| compound | case | method | remark | ΔE‡ from the separately adsorbed reactants [eV] |
|---|---|---|---|---|
| reaction Cu(P(CH3)3)(acac)* + O* → Cu(CH3C(O)CHC(CH2)O)(P(CH3)3)* + OH* on Cu(111) | acac: acetylacetonate | rev-vdW-DF2 | this method missed its lab check | 0.44 |
| CH2NC(CH3)NC* + O* → CHNC(CH3)NC* + OH* on Ru(0001) | - | r²SCAN+rVV10//rev-vdW-DF2 | the same calculation in rev-vdW-DF2 missed its lab check | 1.45 |
| C2H5* + O* → C2H4* + OH* on Mo(111) | - | rev-vdW-DF2 | this method missed its lab check | 0.96 |
| the reaction CH3C(O)O* + O* → CH2C(O)O* + OH* on Rh(111) | - | rev-vdW-DF2 | this method missed its lab check | 1.79 |